DFT results

crystal	symmetry	system	functional	remark	average in-plane stress (tensile positive) [GPa]
hexagonal zinc telluride	#186	biaxially strained by -2.4% in the (0001) plane	AM05	doubtful	-2.551
zinc-blende ZnS	F-43m	-1% biaxial strain in the (001) plane	DFT-PBEsol	doubtful	-1.164